Simulation summary

rutile tin dioxide (space group P4_2/mnm), external pressure of 4 GPa; rigid-ion Morse (force field); minimum optical phonon frequency ω_min at the Γ point (imaginary modes negative) 160.5 cm-1
GdGa2AlO6 (space group Cm); SevenNet-l3i5 (machine-learned potential); minimum optical phonon frequency ω_min at the Γ point (imaginary modes negative) 64.74 cm-1